Computed values

- SiO2 (amorphous, OH coverage 4.1 nm⁻²), reaction O-H* + O-Ti(OEt)3* → (O)2Ti(OEt)2* + EtOH (later ligand exchange; following O-H* + Ti(OEt)4 → O-Ti(OEt)3* + EtOH; the grafted Ti is bonded to one O of the surface), in-plane supercell area of 1.45 nm²: HSE06-D3(BJ)//r²SCAN+rVV10 (remark: one patch of a glass that a learned potential made) calculated thin-slab band gap including surface states before the reaction 5.91 eV, ε_HOMO of the starting slab relative to the vacuum level -7.81 eV, lowest unoccupied energy level of the starting slab with respect to vacuum -1.89 eV, calculated thin-slab Eg at the TS including surface states 5.43 eV
- monoclinic HfO2 (P21/c), S on O's site next to Sr on Hf's site, charge 0, on the O site with 3 Hf at 2.04 to 2.14 Å: r²SCAN QTAIM charge of a single Hf atom 2.9 Å away from the defect centre 2.52 e, QTAIM charge of a single Hf atom 3.1 Å away from the defect centre 2.62 e, average Bader charge of 3 O atoms 3.2 Å from the defect center -1.33 e, QTAIM charge of a single O atom 3.4 Å away from the defect centre -1.34 e, QTAIM charge of a single O atom 3.5 Å away from the defect centre -1.34 e, QTAIM charge of a single O atom 3.6 Å away from the defect centre -1.34 e
- a 3-atom Rh cluster on bare monoclinic WO3(001), lowest form found, unreacted with the surface: r²SCAN+rVV10 (remark: this method missed its lab check; the flat form isn't level) binding energy per atom relative to isolated adatoms (positive = bound) -0.03 eV, per-atom energy with the bulk metal as zero 2.33 eV, mean adsorption energy per atom relative to free atoms (positive = exothermic) 3.46 eV
- gas-phase abstraction Rh(C2H4)2(acac) + NH2 → Rh(CH3C(O)CHC(CH2)O)(C2H4)2 + NH3, acac: acetylacetonate: ωB97M-V//ωB97X-D3(BJ) Eckart tunneling correction factor for the highest transition state at 100 °C 8.2, Eckart tunneling correction factor for the highest transition state at 200 °C 3.6, Eckart tunneling correction factor for the highest transition state at 300 °C 2.4, Eckart tunneling correction factor for the highest transition state at 400 °C 1.9
- W(001)/orthorhombic Hf0.5Zr0.5O2/W(001) stack, Hf atom (bonded to 5 O at 2.05 to 2.27 Å and 1 H at 2.22 Å; bonded to the added H; 2.0 Å into the orthorhombic Hf0.5Zr0.5O2 from the electrode's outer plane that the polarization points towards) at interstitial H (1.4 Å outside the electrode's outer plane that the polarization points towards) in a stack: LAK ΔSCF on r²SCAN geometries (remark: atoms' shifts narrowly missed their lab check; one small model of the interface; a final state screened by an electron from the metal, up to 1 eV under the poorly screened one; the oxide's binding energies are probably too high) Hf 4f chemical shift with respect to HfF4 vapour (solid's binding energy from the Fermi level, vapour's from the vacuum level) -9.37 eV
- reaction Ru(CH2CHCHCH2)(PhEt)* → Ru(cyclo[C(CH2CH2)CHCHCHCHCH])(CH2CHCHCH2)* + H* on Ru(10-15) precovered with 5.9 O per nm², 1.69 nm² cell, PhEt: ethylbenzene: rev-vdW-DF2 (remark: this method missed its lab check on clean surfaces' barriers; the layer rearranges into a higher form than its reference, and a lower one may exist; the search may have missed a lower arrangement of the layer) ETS − EIS, with the adsorbed reactant as initial state 0.63 eV, apparent activation energy relative to the gas-phase reactant -2.32 eV
- amorphous Ga2O3, Ga atom (bonded to 5 O; 3.86 Å from the defect) at an O vacancy holding two H (charge 0; as two H on metals; the missing O was bonded to 3 Ga; nearest metals Ga at 1.8 Å, Ga at 1.9 Å, Ga at 2.0 Å, Ga at 2.8 Å and Ga at 3.2 Å): r²SCAN (remark: such values missed their lab check; a learned potential made the glass) ⁷¹Ga quadrupole coupling constant (C_Q) -28.0 MHz, quadrupolar asymmetry parameter ηQ 0.38
- Al7BN8 (Cm, monoclinic), Pd replacing Al, ordered alloy, Wyckoff position 4b coordinated by 4 N atoms at 1.90 Å on average, in the growth limit that minimizes the defect formation energy, with Pd and Al chemical potentials of -0.13 and -2.23 eV referenced to the pure elements: r²SCAN with HSE06 band edges (remark: the host itself is unstable; the chemical potentials are unsure; an unsure finite-size correction; not checked against measurements) formation energy at the VBM for charge state +5 1.80 eV, formation energy at the VBM for charge state +4 1.15 eV, formation energy at the VBM for charge state -3 14.03 eV
- NbAl3 (I4/mmm), V on Al's site, the lowest of the inequivalent sites, rich limits set by the pure elements or spontaneous vacancies, ignoring other compounds: PBEsol on r²SCAN geometries (remark: not checked against measurements) heat of solution of bulk vanadium at the Nb-rich limit 0.85 eV, heat of solution of bulk vanadium at the Al-rich limit 1.41 eV
- amorphous In-Zn-O with In:Zn = 1:3, Zn atom (neighbours O at 1.96, 1.97 and 2.10 Å; nearest metal In at 2.96 Å; 5.23 Å from the defect) at an O vacancy holding one H (charge 0; as H on metal; the missing O was bonded to 2 In and 2 Zn; nearest metals In at 2.0 Å, Zn at 2.1 Å, Zn at 2.3 Å, In at 2.6 Å and Zn at 2.7 Å): r²SCAN (remark: a learned potential made the glass; it may ionize in a larger cell; this form is never the stable one in HSE06) atomic s spin population ρs in the PAW sphere 0.048 electrons, p spin population ρp inside the atom's PAW sphere 0.033 electrons, nd↑ − nd↓ in the atom's PAW sphere 0.009 electrons
- diamond cubic Si, pair made of a substitutional Se atom and a substitutional Au atom, charge +1, spin 1, about C3v symmetry, nucleus: Si with 4 Si at 2.35 to 2.36 Å, 5.92 Å from the atom with the most spin, mean of 6 alike: DD-PBE0 on HSE06 geometries (remark: the ground state is unsure) ∫(ρ↑ − ρ↓) dV over the atom's Voronoi cell 0.035 electrons
- F diffusion toward the bulk at the Si-terminated PtSi(011) surface, b < a < c, 1.3 × 10¹⁴ cm⁻² F, initial state the most stable surface site, final state the most stable site up to 2.37 Å deep: r²SCAN+rVV10 on rescaled rev-vdW-DF2 geometries (remark: not checked against measurements; the saddle leads to a state with a displaced host atom) effective barrier for the overall process, ZPE not included 4.67 eV
- isolated Sb adatom at the B-type step (triangular microfacet) on Cu(111): transition-state theory on PBEsol with r²SCAN+rVV10's prefactor (remark: the same calculation in r2SCAN+rVV10 missed its lab check on barriers) step-edge diffusion hop rate per path along the lower side of the step at 25 °C 760000 s⁻¹, step-edge diffusion hop rate per path along the lower side of the step at 100 °C 1.4e+07 s⁻¹, step-edge diffusion hop rate per path along the lower side of the step at 250 °C 4.1e+08 s⁻¹, step-edge diffusion hop rate per path along the lower side of the step at 400 °C 2.6e+09 s⁻¹
- am-InGaZnO4, Ga atom (bonded to 5 O; to 4 O without the defect; 2.59 Å from the defect) at an O vacancy with one H 2.6 Å away (charge -1; as H on metal; the missing O was bonded to 1 In, 1 Ga and 1 Zn; the metals nearest to the vacant site are In at 1.5 Å, Ga at 1.6 Å, Ga at 2.6 Å, Ga at 3.5 Å and Ga at 3.6 Å): HSE06 on r²SCAN geometries (remark: such values missed their lab check; a learned potential made the glass; the structure isn't a minimum in HSE06; metals trap two of the electrons, and in HSE06 such forms are almost never as stable as charge +1) ⁷¹Ga quadrupole coupling constant (C_Q) 31.2 MHz
- the product complex of the gas-phase ligand exchange TiF4 + SnCl4 → TiClF3 + SnCl3F, singlet: PW6B95-D3(BJ)//ωB97X-D3(BJ) (remark: not checked against measurements) 298 K enthalpy referenced to the isolated reactants 21.1 kJ/mol
- In-Ga-Zn oxide (amorphous, 3:2:1 metal atomic ratio), Ga atom (bonded to 5 O; to 4 O without the defect; 3.20 Å from the defect) at an O vacancy (charge +2; the missing O was bonded to 2 In, 1 Ga and 1 Zn; nearest metals In at 2.5 Å, Zn at 2.5 Å, In at 2.6 Å, Ga at 3.1 Å and Ga at 3.1 Å): r²SCAN (remark: such values missed their lab check; a learned potential made the glass) ⁷¹Ga quadrupole coupling constant (C_Q) -18.5 MHz, quadrupolar asymmetry parameter ηQ 0.84